Calculated properties

Within PET-MAD-S 1.6 (machine-learned potential), Sn4Cu (Ccce) (remark: doubtful) is found to have a lowest optical-branch frequency at the BZ center (negative for an imaginary mode) of 19.04 cm⁻¹.
Within PET-MAD-S 1.6 (machine-learned potential), GaBAsSb (P3m1) (remark: doubtful: it relaxed to a cell whose proportions differ from the given one's by over 8%) is found to have a lowest optical-branch frequency at the BZ center (negative for an imaginary mode) of 29.41 cm⁻¹.